DFT results

Calculations on crystalline HfZrC2 on amorphous Al2O3 with 2 O/nm² between them with DFT-r2SCAN (remark: a learned potential made the glass) yield an electrode work function (WF) after interface cleavage of 4.517 eV and an unrelaxed W_sep of 3.476 J m⁻².

With DFT-r2SCAN, we obtain for Nb3Mg on amorphous Al2O3 (remark: a learned potential made the glass) an electrode work function (WF) after interface cleavage of 3.455 eV and an unrelaxed W_sep of 2.130 J m⁻².

With DFT-r2SCAN, we obtain for largely disordered AlNi on amorphous Al2O3 with 7 O/nm² between them (remark: a learned potential made the glass) an electrode work function (WF) after interface cleavage of 4.953 eV.

With DFT-r2SCAN, we obtain for Pt₃Mo on an a-ZrO₂ substrate (remark: a learned potential made the glass) an electrode work function (WF) after interface cleavage of 4.898 eV and an unrelaxed W_sep of 2.240 J m⁻².

With DFT-r2SCAN, we obtain for crystalline NbTiN₂ on an a-HfO₂ substrate (remark: a learned potential made the glass) an electrode work function (WF) after interface cleavage of 2.835 eV and an unrelaxed W_sep of 1.793 J m⁻².

With DFT-r2SCAN, we obtain for largely disordered Zr₃Ca on an a-Al₂O₃ substrate, with 4.5 O/nm² at the interface (remark: a learned potential made the glass) an electrode work function (WF) after interface cleavage of 3.051 eV.

With DFT-r2SCAN, we obtain for largely disordered PtTl on an a-ZrO₂ substrate, with 2 O/nm² at the interface (remark: a learned potential made the glass) an electrode work function (WF) after interface cleavage of 4.572 eV and an unrelaxed W_sep of 1.637 J m⁻².

With DFT-r2SCAN, we obtain for Ti₃W on an a-Al₂O₃ substrate (remark: a learned potential made the glass) an electrode work function (WF) after interface cleavage of 3.533 eV and an unrelaxed W_sep of 3.778 J m⁻².

Calculations on crystalline Zr3AlC4 on amorphous HfSiO4 with 7 O/nm² between them with DFT-r2SCAN (remark: a learned potential made the glass) yield an electrode work function (WF) after interface cleavage of 4.563 eV.

With DFT-r2SCAN, we obtain for Ag₃Ru on an a-Al₂O₃ substrate (remark: a learned potential made the glass) an electrode work function (WF) after interface cleavage of 4.212 eV and an unrelaxed W_sep of 0.551 J m⁻².

Calculations on crystalline Hf₃WN₄ on an a-HfO₂ substrate, with 2 O/nm² at the interface with DFT-r2SCAN (remark: a learned potential made the glass) yield an electrode work function (WF) after interface cleavage of 4.837 eV and an unrelaxed W_sep of 4.566 J m⁻².

With DFT-r2SCAN, we obtain for CoPt on amorphous HfSiO4 (remark: a learned potential made the glass) an electrode work function (WF) after interface cleavage of 4.811 eV and an unrelaxed W_sep of 0.898 J m⁻².

Calculations on crystalline Mo₃W on an a-ZrO₂ substrate, with 7 O/nm² at the interface with DFT-r2SCAN (remark: a learned potential made the glass) yield an electrode work function (WF) after interface cleavage of 5.667 eV and an unrelaxed W_sep of 2.943 J m⁻².

With DFT-r2SCAN, we obtain for crystalline Ti₃NbN₄ on an a-HfO₂ substrate, with 4.5 O/nm² at the interface (remark: a learned potential made the glass) an electrode work function (WF) after interface cleavage of 5.937 eV.

With DFT-r2SCAN, we obtain for W3Mn on amorphous Al2O3 (remark: a learned potential made the glass) an electrode work function (WF) after interface cleavage of 4.169 eV and an unrelaxed W_sep of 2.529 J m⁻².

Calculations on Tc3Pt on amorphous HfSiO4 with DFT-r2SCAN (remark: a learned potential made the glass) yield an electrode work function (WF) after interface cleavage of 4.393 eV and an unrelaxed W_sep of 1.309 J m⁻².

With DFT-r2SCAN, we obtain for crystalline Ta₃YN₄ on an a-HfO₂ substrate, with 7 O/nm² at the interface (remark: a learned potential made the glass) an electrode work function (WF) after interface cleavage of 4.338 eV.

With DFT-r2SCAN, we obtain for crystalline Re₃Ni on an a-ZrO₂ substrate, with 2 O/nm² at the interface (remark: a learned potential made the glass) an electrode work function (WF) after interface cleavage of 5.249 eV and an unrelaxed W_sep of 2.305 J m⁻².

Calculations on crystalline WC on an a-ZrO₂ substrate, with 4.5 O/nm² at the interface with DFT-r2SCAN (remark: a learned potential made the glass) yield an electrode work function (WF) after interface cleavage of 6.170 eV.

Calculations on crystalline Zr₃TaN₄ on an a-Al₂O₃ substrate with DFT-r2SCAN (remark: a learned potential made the glass) yield an electrode work function (WF) after interface cleavage of 4.326 eV and an unrelaxed W_sep of 0.916 J m⁻².

With DFT-r2SCAN, we obtain for largely disordered Zr₃Tc on an a-Al₂O₃ substrate, with 7 O/nm² at the interface (remark: a learned potential made the glass) an electrode work function (WF) after interface cleavage of 3.383 eV.

With DFT-r2SCAN, we obtain for Ti₃Mn on an a-Al₂O₃ substrate (remark: a learned potential made the glass) an electrode work function (WF) after interface cleavage of 3.428 eV and an unrelaxed W_sep of 3.791 J m⁻².

With DFT-r2SCAN, we obtain for crystalline NbWC₂ on an a-ZrO₂ substrate, with 2 O/nm² at the interface (remark: a learned potential made the glass) an electrode work function (WF) after interface cleavage of 5.659 eV and an unrelaxed W_sep of 3.211 J m⁻².

Calculations on crystalline Ni₃Ru on an a-Al₂O₃ substrate with DFT-r2SCAN (remark: a learned potential made the glass) yield an electrode work function (WF) after interface cleavage of 4.960 eV and an unrelaxed W_sep of 1.508 J m⁻².

Calculations on CuRe on an a-ZrO₂ substrate with DFT-r2SCAN (remark: a learned potential made the glass) yield an electrode work function (WF) after interface cleavage of 4.145 eV and an unrelaxed W_sep of 1.555 J m⁻².

With DFT-r2SCAN, we obtain for crystalline MoAlN₂ on an a-HfO₂ substrate (remark: a learned potential made the glass) an electrode work function (WF) after interface cleavage of 3.031 eV and an unrelaxed W_sep of 2.702 J m⁻².

With DFT-r2SCAN, we obtain for crystalline Ti₃MoN₄ on an a-HfO₂ substrate (remark: a learned potential made the glass) an electrode work function (WF) after interface cleavage of 2.997 eV and an unrelaxed W_sep of 1.618 J m⁻².

With DFT-r2SCAN, we obtain for crystalline V3Pt on amorphous Al2O3 with 2 O/nm² between them (remark: a learned potential made the glass) an electrode work function (WF) after interface cleavage of 4.667 eV and an unrelaxed W_sep of 2.906 J m⁻².

Calculations on crystalline AlTi on an a-Al₂O₃ substrate, with 2 O/nm² at the interface with DFT-r2SCAN (remark: a learned potential made the glass) yield an electrode work function (WF) after interface cleavage of 4.143 eV and an unrelaxed W_sep of 1.992 J m⁻².

Calculations on crystalline Nb3HfC4 on amorphous ZrO2 with 7 O/nm² between them with DFT-r2SCAN (remark: a learned potential made the glass) yield an electrode work function (WF) after interface cleavage of 5.467 eV.

With DFT-r2SCAN, we obtain for crystalline ScTaC₂ on an a-ZrO₂ substrate, with 7 O/nm² at the interface (remark: a learned potential made the glass) an electrode work function (WF) after interface cleavage of 5.221 eV.

Calculations on Ba₃Re on an a-ZrO₂ substrate with DFT-r2SCAN (remark: a learned potential made the glass) yield an electrode work function (WF) after interface cleavage of 2.354 eV.